B$_4$ReU (010) surface in Cmmm, thickness t = 4.6 Å
functional: r2SCAN
specific surface energy: 2.84 J/m²

Al$_4$Ir$_5$Zn in P4/mmm
functional: PBEsol
compression modulus: 245 GPa